DFT results

At the RPBE at r²SCAN's lattice level, the F$_{\mathrm{i}}$ defect in m-O$_2$Zr (defect charge -1, C1 point symmetry) shows a shortest F–Zr bond length at the defect (72-site supercell, single k-point) of 2.185 Å.